InGaZnO4 in P2/m, P on O's site, Ga and Zn ordered in rows, charge +2, spin 1/2, on the O site with 2 Ga and 2 Zn at a mean 2.03 Å, about C1 symmetry / DFT-HSE06 (remark: this charge is never the stable one) / net spin magnetization summed over all Ga sites: 0.05 electrons / net spin magnetization summed over all In sites: 0.01 electrons / net spin magnetization summed over all O sites: 0.33 electrons / net spin magnetization summed over all P sites: 0.49 electrons / net spin magnetization summed over all Zn sites: 0.12 electrons
diamond cubic Si in Fd-3m, Ge on Si's site next to Zn on Si's site, charge +1, spin 3/2, about C3v symmetry, nucleus: Si with 4 Si at 2.36 Å, 5.95 Å from the atom with the most spin, mean of 6 alike / DFT-HSE06 (remark: the ground state is unsure; probably depends on the cell's size; sensitive to the k-mesh; the isotropic part lacks core polarization) / isotropic HFCC of ²⁹Si: -2.54 MHz / axial component b of the ²⁹Si hyperfine tensor (A∥ = a + 2b): -1.62 MHz
amorphous Ga-Zn oxide (Ga:Zn = 2:1), O atom (bonded to 2 Ga and 1 Zn; to 3 Ga and 1 Zn without the defect; 2.71 Å from the defect) at interstitial H (charge -1; as H on metal; nearest metals Ga at 1.6 Å, Ga at 2.1 Å, Ga at 2.9 Å, Zn at 3.1 Å and Zn at 3.2 Å) / HSE06 on r²SCAN geometries (remark: such values missed their lab check; a learned potential made the glass; usually not the lowest form at this charge; includes a lasting rearrangement of the glass) / ¹⁷O quadrupole coupling C_Q (eQV_zz/h): 2.88 MHz
interstitial O at the 180° domain wall on (010) in polar orthorhombic (Pca21) Hf0.5Zr0.5O2, with the tetragonal pattern reversed and the polar layers in register, which is locally Pbca, cations ordered in planes that alternate along c, charge -2, defect at (0.5, 0, 1) of the non-polar parent's cell, one defect per 53 Å² of wall / LDA on r²SCAN+rVV10 geometries (remark: not checked against measurements; the defect partly reverses its neighbours; the defect changes its form as the wall passes; uncorrected for its images' field, which can attract the wall) / abs(ΔE) between the two domains: 0.001 eV
polar o-phase (Pca21) ZrO₂ (101) film with 4 layers of metal ions and vacuum on both sides, polar axis c, with 3 H2O taken up on each face and 1 × (H⁺ taken off on the positive face and H⁺ added on the negative face) per 37 Å² cell / r²SCAN+rVV10 (remark: not checked against measurements) / mean Bader charge of the cations in cation layer 1 from the face the polarization points toward: 2.68 e / mean Bader charge of the cations in cation layer 2 from the face the polarization points toward: 2.68 e / mean Bader charge of the cations in cation layer 3 from the face the polarization points toward: 2.69 e / mean Bader charge of the cations in cation layer 4 from the face the polarization points toward: 2.68 e
Si(001)-(2×1)-H surface, one C atom located just below the surface reaction site, reaction PH3(g) + H* → PH2* + H2(g) (exchange with a surface group; the two bonds swap partners) at a surface Si atom, 2.36 nm² cell / transition-state theory on rev-vdW-DF2//r²SCAN+rVV10 (remark: not checked against measurements) / decadic logarithm of the rate per available site in 1/s, from the gas phase over the barrier, at 1 Torr and 400 °C: -10.4 / decadic logarithm of the rate per available site in 1/s, from the gas phase over the barrier, at 1 Torr and 600 °C: -7.3 / decadic logarithm of the rate per available site in 1/s, from the gas phase over the barrier, at 1 Torr and 800 °C: -5.3 / decadic logarithm of the rate per available site in 1/s, from the gas phase over the barrier, at 1 Torr and 1000 °C: -3.9
In₄PbBi₃ in I4/mcm, No. 140, r2SCAN structure / PBEsol + Boltzmann transport with a constant mean free path (remark: the same calculation in r2SCAN missed its lab check; without dispersion, so weakly bound layers or chains may lie too far apart; so anisotropic that a polycrystal's value can lie far from the mean) / ordinary Hall coefficient R0 at 295 K in a weak field parallel to a (negative for electron-like carriers): 8.74 ×10⁻¹⁰ m³/C / RH (ordinary, B → 0, B ∥ c, T = 295 K, negative if electron-like): 3.52 ×10⁻¹⁰ m³/C / low-field ordinary Hall constant at 295 K, averaged over field directions (positive if hole-like): 7.00 ×10⁻¹⁰ m³/C
NbN (niobium nitride) in P6̄m2, No. 187, W impurity, rich limits set by the pure elements or spontaneous vacancies, ignoring other compounds / RPBE on r²SCAN geometries (remark: not checked against measurements; this route is in doubt) / equilibrium Ea for interstitial diffusion from the ground-state site, Nb-rich: 12.51 eV / equilibrium Ea for interstitial diffusion from the ground-state site, N-rich: 14.42 eV
EtNH2 adsorbed on fluorinated monoclinic HfO2(-111), with 18.3 F per nm², coverage 0.76 per nm², intact / r²SCAN+rVV10 (remark: not checked against measurements; the surface is metastable, as it has a lower form; a bond of the surface opens) / adsorption energy, negative when adsorption is favourable: -1.72 eV
single gas-phase pair of neutral Ga and Sn atoms, lowest electronic state found, head-on collision, by centre-of-mass energy / scalar-relativistic PBE0 (remark: not checked against measurements) / distance of closest approach at 1 eV: 1.977 Å / distance of closest approach at 3 eV: 1.848 Å / distance of closest approach at 10 eV: 1.627 Å / distance of closest approach at 30 eV: 1.383 Å / distance of closest approach at 100 eV: 1.115 Å / distance of closest approach at 300 eV: 0.885 Å
the reaction SiH3N(CH3)2* → SiH2N(CH3)2* + H* on Si-terminated CoSi2(111) precovered with 16.1 Si per nm², 1.12 nm² cell / harmonic transition-state theory on RPBE//rev-vdW-DF2 (remark: may be too fast, as any rise to the separated fragments isn't counted) / log10 of the reactive sticking probability at 300 °C: -13.3
gaseous IrCp(SMe2)⁺, cation of: (cyclopentadienyl)(dimethyl sulfide)iridium / ωB97M-V//ωB97X-D3(BJ) / multiplicity of the electronic ground state: 2
one Cl adatom on unsupported puckered single-layer SnSe / rev-vdW-DF2 (remark: its spin or shape changed in this method; such values missed their lab check) / (+/−) level relative to the valence band maximum: 0.07 eV / (+/−) level's depth below the conduction band minimum: 0.94 eV / (+1/-1) transition level referenced to vacuum: -4.46 eV
surface reaction CH₂C(C)O* + O* ⟶ CHC(C)O* + OH* on the Rh(211) slab / rev-vdW-DF2 / C-H separation at the saddle point for the dissociating bond: 1.51 Å / transition-state H–O distance for the bond being formed: 1.16 Å / absolute value of the transition-state imaginary frequency, frozen slab: 1147 1/cm / net atomic Bader charges summed over the adsorbate in the transition state: -1.30 e / E_ZPE(TS) − E_ZPE(IS): -0.17 eV
MoF adsorbed on Mo(110) already carrying 3.6 F adatoms per square nanometre, 1.12 nm² cell / rev-vdW-DF2 (remark: this method missed its lab check on clean surfaces) / formation energy referenced to solid Mo and gas-phase HF and H₂: -0.35 eV / change in E_ads with respect to the pristine surface (positive = less strongly bound): -0.02 eV
amorphous In-Ga-Zn-O (In:Ga:Zn = 1:2:1), In atom (bonded to 5 O; to 6 O without the defect; 3.79 Å from the defect) at an O vacancy (charge 0; the missing O was bonded to 3 In and 1 Ga; nearest metals In at 1.3 Å, Ga at 2.0 Å, In at 2.4 Å, In at 2.5 Å and Zn at 3.1 Å) / DFT-r2SCAN (remark: such values missed their lab check, which had only other elements; a learned potential made the glass) / ¹¹⁵In quadrupole coupling C_Q (eQV_zz/h): -234 MHz / quadrupole asymmetry parameter η: 0.74
single Ca interstitial in bond-switching amorphous SiO₂ of ordinary density, charge +1, mean over cells' lowest sites / DFT-r2SCAN (remark: the glass is a bond-switching model) / Bader charge on the Ca atom: 1.45 e / net spin moment: 1 μB
amorphous gallium-zinc oxide (1:5 Ga:Zn), H atom (neighbours Zn at 1.68 Å (which has 3 O), Zn at 1.83 Å (4 O); nearest O at 2.45 and 2.61 Å) at interstitial H (charge 0; as H on metal; nearest metals Zn at 1.7 Å, Zn at 1.8 Å, Zn at 3.0 Å, Zn at 3.1 Å and Zn at 3.3 Å) / DFT-r2SCAN (remark: a learned potential made the glass; this form is never the stable one in HSE06) / ¹H Fermi contact hyperfine coupling: 484 MHz / principal value of A(¹H) with the smallest magnitude: 483 MHz / principal value of A(¹H) with the second-largest magnitude: 484 MHz / principal ¹H hyperfine coupling constant of greatest magnitude: 486 MHz
β-Si₃N₄ (0001) surface with NH₂ and NH densities of 6.0 and 6.0 nm⁻², respectively, reaction N-H* + SiH2(NHtBu)2 → N-SiH2(NHtBu)* + tBuNH2 (first ligand exchange), 1.50 nm² cell / r²SCAN+rVV10 (remark: this method missed its lab check on barriers) / Ea from the adsorbed state: 1.44 eV / ETS relative to separated reactants: 0.75 eV / reverse activation energy from the adsorbed products: 1.74 eV / overall activation energy, largest rise from any state to a later one, with desorption included: 1.44 eV
gas-phase ligand exchange Si(CH3)3(N(CH3)2) + SiH2Cl2 → SiCl(CH3)3 + SiH2ClN(CH3)2 / r²SCAN-D4//ωB97X-D3(BJ) (remark: not checked against measurements) / enthalpic barrier at 298 K from infinitely separated reactants along the singlet reaction path: 78.0 kJ/mol
SiCl₃OCH₃(a) → CH₃O(a) + SiCl₃(a) at the Si-terminated TaSi₂(101̄2) surface / rev-vdW-DF2 (remark: not checked against measurements) / surface reaction energy ΔE, each adsorbate in its own cell: -0.78 eV
zinc blende GaN with Mg on 12.5% of the cation sites and Ti on 12.5% of the cation sites, stress-free, one quasi-random Ga36Mg6Ti6N48 cell / DFT-PBEsol (remark: not checked against measurements) / a-axis lattice constant: 4.532 Å
substitutional vanadium (V on Mo) in free-standing 1L 2H-MoSe₂ / rev-vdW-DF2 (remark: such values missed their lab check) / (+/0) level relative to the valence band maximum: -0.24 eV / (+/0) level's depth below the conduction band minimum: 1.73 eV / (+1/0) transition level referenced to vacuum: -5.77 eV / (0/−) level relative to the valence band maximum: 0.45 eV / (0/−) level's depth below the conduction band minimum: 1.04 eV / (0/-1) transition level referenced to vacuum: -5.08 eV
zinc-blende GeSi, Li_Si / DFT-HSE06 / closest lithium–germanium distance, charge state +1: 2.43 Å / lithium displacement from the lattice site in the +1 charge state: 0.89 Å / closest lithium–germanium distance, charge state 0: 2.42 Å / lithium displacement from the lattice site in the 0 charge state: 0.37 Å / closest lithium–germanium distance, charge state -1: 2.33 Å / lithium displacement from the lattice site in the -1 charge state: 0.23 Å